When Ti2Hf3WC3 [P3m1] is calculated with HSE06 hybrid DFT, the DOS within ~0.2 eV of E_F is 0.492 states/eV per atom.
We ran HSE06 hybrid DFT on Sc3C2 [R-3m] and found that its DOS within ~0.2 eV of E_F is 0.187 states/eV per atom, its second-order elastic constant C11 is 227.2 GPa, its second-order elastic constant C12 is 63.20 GPa, its second-order elastic constant C13 is 14.01 GPa, its second-order elastic constant C33 is 100.9 GPa and its second-order elastic constant C44 is 0.10 GPa.
We ran LAK on Ta4WMoCu2 [Amm2] and found that its DOS within ~0.2 eV of E_F is 0.716 states/eV per atom.
When Ba2AuSb [Amm2] is calculated with rVV10, the DOS within ~0.2 eV of E_F is 0.373 states/eV per atom and the avg. Fermi velocity v_F is 2.373 10⁵ m/s.
When HfTaV [Imma] is calculated with GGA-PBEsol, the DOS within ~0.2 eV of E_F is 2.075 states/eV per atom, the G_VRH is 21.40 GPa, the Young's modulus (Voigt–Reuss–Hill average) is 61.47 GPa, the Drude plasma energy ħω_p averaged over directions is 3.913 eV, the ρ × λ (directional average) is 7.253 10⁻¹⁶ Ω m² and the Voigt-Reuss-Hill Poisson ratio ν_VRH is 0.436.
We ran v2-sregTM on MnSnAl [P4_2/mmc] and found that its DOS within ~0.2 eV of E_F is 0.517 states/eV per atom, its spin polarization near the Fermi level is -4.85 % and its largest atomic spin magnetic moment is 1.983 Bohr magnetons.
When Nb [Cccm] is calculated with SOGGA, the DOS within ~0.2 eV of E_F is 1.062 states/eV per atom.
When ScRuRh2B [P4/mmm] is calculated with revTPSS, the DOS within ~0.2 eV of E_F is 0.495 states/eV per atom.
When HfTiAsP [P-6m2] is calculated with GGA-PBEsol, the DOS within ~0.2 eV of E_F is 0.295 states/eV per atom, the G_VRH is 87.88 GPa, the Young's modulus (Voigt–Reuss–Hill average) is 218.7 GPa, the second-order elastic constant C11 is 219.8 GPa, the second-order elastic constant C12 is 92.21 GPa and the second-order elastic constant C13 is 104.5 GPa.
When YZr3 [P-6m2] is calculated with GGA-PBEsol, the DOS within ~0.2 eV of E_F is 1.090 states/eV per atom, the avg. Fermi velocity v_F is 2.456 10⁵ m/s, the G_VRH is 38.70 GPa, the Young's modulus (Voigt–Reuss–Hill average) is 99.75 GPa, the second-order elastic constant C11 is 132.0 GPa and the second-order elastic constant C12 is 46.39 GPa.
When Mg4LaAg [P4/mmm] is calculated with WC (remark: doubtful), the DOS within ~0.2 eV of E_F is 0.587 states/eV per atom.
When WRu3Si4 [R3] ([11-20], [1-100] shear strain component = +1.5%) is calculated with r2SCAN meta-GGA, the DOS within ~0.2 eV of E_F is 0.533 states/eV per atom, the strain energy is 1.165 meV atom⁻¹ and the τ is 1.843 GPa.